Computed values

Compound; Space group; Method; Result
Rb3TaF8; P63mc; r²SCAN; "mean Bader atomic volume of rubidium 25.1 Å3; mean Bader atomic volume of tantalum 8.6 Å3; mean Bader atomic volume of fluorine 15.4 Å3"
CsMgZnCl5; C2/c; r2SCAN+rVV10; "mean Bader atomic volume of cesium 36.0 Å3; mean Bader atomic volume of magnesium 5.7 Å3; mean Bader atomic volume of zinc 12.6 Å3; mean Bader atomic volume of chlorine 32.5 Å3"
Zn4Ga; R-3m; r²SCAN; "mean Bader atomic volume of zinc 14.7 Å3; mean Bader atomic volume of gallium 16.4 Å3"
La2Cu2In; P4/mbm; r²SCAN; "mean Bader atomic volume of lanthanum 23.7 Å3; mean Bader atomic volume of copper 21.3 Å3; mean Bader atomic volume of indium 31.4 Å3"
CaCoZnP; P4/nmm; r²SCAN; "mean Bader atomic volume of calcium 14.4 Å3; mean Bader atomic volume of cobalt 11.4 Å3; mean Bader atomic volume of zinc 25.1 Å3; mean Bader atomic volume of phosphorus 21.9 Å3"
SrZn2Sn2; P21/m; r²SCAN; "mean Bader atomic volume of strontium 20.7 Å3; mean Bader atomic volume of zinc 19.6 Å3; mean Bader atomic volume of tin 30.9 Å3"
KMn3FeO8; Cm; r2SCAN+U; "mean Bader atomic volume of potassium 17.3 Å3; mean Bader atomic volume of manganese 6.7 Å3; mean Bader atomic volume of iron 7.4 Å3; mean Bader atomic volume of oxygen 11.9 Å3"
Cd2FePuO6; R-3; r2SCAN+U; "mean Bader atomic volume of cadmium 15.0 Å3; mean Bader atomic volume of iron 7.5 Å3; mean Bader atomic volume of plutonium 14.4 Å3; mean Bader atomic volume of oxygen 12.6 Å3"
Cs2ReBr5F; I4mm; r2SCAN+rVV10; "mean Bader atomic volume of cesium 37.6 Å3; mean Bader atomic volume of rhenium 14.3 Å3; mean Bader atomic volume of bromine 35.8 Å3; mean Bader atomic volume of fluorine 19.1 Å3"
Zr2Al3Si2; C2/m; r²SCAN; "mean Bader atomic volume of zirconium 15.2 Å3; mean Bader atomic volume of aluminum 13.4 Å3; mean Bader atomic volume of silicon 23.1 Å3"
Ti3Co4In; R-3m; r²SCAN; "mean Bader atomic volume of titanium 9.8 Å3; mean Bader atomic volume of cobalt 15.7 Å3; mean Bader atomic volume of indium 16.9 Å3"
CuNiTe; F-43m; r²SCAN; "mean Bader atomic volume of copper 13.1 Å3; mean Bader atomic volume of nickel 12.2 Å3; mean Bader atomic volume of tellurium 24.1 Å3"
RbO3; P21; r²SCAN; "mean Bader atomic volume of rubidium 26.2 Å3; mean Bader atomic volume of oxygen 14.7 Å3"
Cs2GeS3; C2/m; r2SCAN+rVV10; "mean Bader atomic volume of cesium 38.9 Å3; mean Bader atomic volume of germanium 13.3 Å3; mean Bader atomic volume of sulfur 36.0 Å3"
La3Pd2Ga2; Pbcm; r²SCAN; "mean Bader atomic volume of lanthanum 24.4 Å3; mean Bader atomic volume of palladium 23.8 Å3; mean Bader atomic volume of gallium 24.1 Å3"
HfGe(BO3)2; R-3; r²SCAN; "mean Bader atomic volume of germanium 14.6 Å3; mean Bader atomic volume of hafnium 9.9 Å3; mean Bader atomic volume of boron 1.6 Å3; mean Bader atomic volume of oxygen 14.0 Å3"
GdS2; P21/c; r²SCAN; "mean Bader atomic volume of gadolinium 16.0 Å3; mean Bader atomic volume of sulfur 23.1 Å3"
La10Os2I15; P-1; r2SCAN+rVV10; "mean Bader atomic volume of lanthanum 24.5 Å3; mean Bader atomic volume of osmium 38.0 Å3; mean Bader atomic volume of iodine 50.7 Å3"
TlBa2BiS5; Cmc21; r2SCAN+rVV10; "mean Bader atomic volume of thallium 22.8 Å3; mean Bader atomic volume of barium 26.1 Å3; mean Bader atomic volume of bismuth 22.3 Å3; mean Bader atomic volume of sulfur 29.7 Å3"
Hg4OF6; P63mc; r²SCAN; "mean Bader atomic volume of mercury 17.6 Å3; mean Bader atomic volume of oxygen 10.2 Å3; mean Bader atomic volume of fluorine 12.9 Å3"
Mg4Pt15In; P4/mmm; r²SCAN; "mean Bader atomic volume of magnesium 4.9 Å3; mean Bader atomic volume of platinum 18.3 Å3; mean Bader atomic volume of indium 12.7 Å3"
Zr4InC2As; P-6m2; r²SCAN; "mean Bader atomic volume of zirconium 13.8 Å3; mean Bader atomic volume of indium 30.1 Å3; mean Bader atomic volume of carbon 15.4 Å3; mean Bader atomic volume of arsenic 23.6 Å3"
Li3Mo(PO4)2; C2/m; r2SCAN+U; "mean Bader atomic volume of lithium 3.2 Å3; mean Bader atomic volume of molybdenum 12.4 Å3; mean Bader atomic volume of phosphorus 2.8 Å3; mean Bader atomic volume of oxygen 14.2 Å3"
CeCoSi2; Cmcm; r²SCAN; "mean Bader atomic volume of cerium 18.9 Å3; mean Bader atomic volume of cobalt 14.2 Å3; mean Bader atomic volume of silicon 16.6 Å3"